Q: What does r²SCAN give for HfTa2Mo3 (space group P4/mmm)?
A: The mean Bader charge (Hf) is 1.06 e, the mean Bader charge (Ta) is 0.54 e and the mean Bader charge (Mo) is -0.72 e.

Task: estimate the r²SCAN result for YPdPtAg (space group #47).
Answer: energy of formation -0.78 eV per atom

Q: What does r²SCAN give for ullmannite-type BiIrS?
A: The volume is 19.7 Å³ per atom.

Q: What does r²SCAN give for NaH3F4 (space group #167)?
A: The energy above hull is 0.0 meV/atom, the cohesive energy is 3.49 eV/atom and the density is 2.15 g/cm³.

Task: estimate the r²SCAN result for Sc5NiIr4 (space group P4/mmm).
Answer: volume 16.4 Å³ per atom

Task: estimate the r²SCAN result for NiPt3 (space group #12).
Answer: sizes of spin moments (with spin-orbit coupling, Ni) 1.11 μB, sizes of spin moments (with spin-orbit coupling, Pt) 0.23 μB and net spin moment (with spin-orbit coupling) 1.70 μB per formula unit

Task: estimate the r²SCAN result for Ba2Sr3Al9 (space group #166).
Answer: absorption of a small sphere in water (400 to 700 nm) 14 μm²/μm³ and absorption of a small sphere in water (700 to 1350 nm) 5.3 μm²/μm³

Q: What does r²SCAN give for Cu9Ag (space group Pmmm)?
A: The unscreened plasma energy of free electrons is 8.60 eV, the least unscreened plasma energy over polarisations is 8.30 eV, the plasmonic quality −ε1/ε2 at 633 nm is 1.3, the sunlight absorbed by an opaque piece is 19 %, the daylight through a 10 nm film is 40 % and the width of hyperbolic range is 0.00 eV.

Task: estimate the r²SCAN result for LiTiCoSi (space group F-43m).
Answer: electron density of states mass 14 m_e, effective density of conduction states at 300 K 1.3e+21 per cm³, distance to the next conduction band 0.00 eV, hole mass 1.5 m_e, hole density of states mass 6.1 m_e and effective density of valence states at 300 K 3.8e+20 per cm³

Task: estimate the r²SCAN result for Sc3Pd12Sn (space group #123).
Answer: elastic constant (C11) 207 GPa, elastic constant (C12) 138 GPa, elastic constant (C13) 139 GPa, elastic constant (C33) 205 GPa, elastic constant (C44) 85.7 GPa and elastic constant (C66) 83.0 GPa

Task: estimate the r²SCAN result for Tl2ScNb6Cl18 (space group #148).
Answer: field gradient Vzz (Tl) -2.67 ×10²¹ V/m², field gradient's asymmetry (Tl) 0.00, field gradient Vzz (Sc) -0.23 ×10²¹ V/m², field gradient's asymmetry (Sc) 0.00, quadrupole coupling size (Sc) 1.20 MHz and highest NQR line (Sc) 0.257 MHz

Q: What does r²SCAN give for ScRh3Sb2 (space group C2/m)?
A: The states at the Fermi level is 0.46 per eV per atom.